Calculated properties

We ran LDA on PdLi2H6 (Fm-3m, cubic) and found that its hole mass (harmonic mean over directions) is 0.505 m_e, its shear modulus (Hill average) is 28.48 GPa, its Young's modulus (Hill average) is 67.98 GPa, its elastic constant C11 is 66.92 GPa and its elastic constant C12 is 22.00 GPa.